Computed values

When AlSiCN (P3m1) (+1.2% biaxial strain in the (0001) plane) is calculated with vdW-DF-cx, the elastic strain energy is 4.742 meV per atom and the avg. in-plane stress (+ = tension) is 5.831 GPa.

When Ti2Mg2SrO7 (Imm2) (uniaxial strain ε = -1% along [100]) is calculated with r²SCAN, the elastic strain energy is 0.842 meV per atom and the uniaxial normal stress (compression negative) is -2.423 GPa.

When Ga4In2PAs5 (Pmm2) (uniaxial strain ε = -2.4% along [001]) is calculated with GGA-PBEsol, the elastic strain energy is 2.898 meV per atom and the uniaxial normal stress (compression negative) is -1.574 GPa.

When RuPbTeO6 (P312) (under biaxial strain of +2% in the (0001) plane, other dimensions fixed) is calculated with SevenNet-0 (machine-learned potential), the elastic strain energy is 8.223 meV per atom and the avg. in-plane stress (+ = tension) is 4.394 GPa.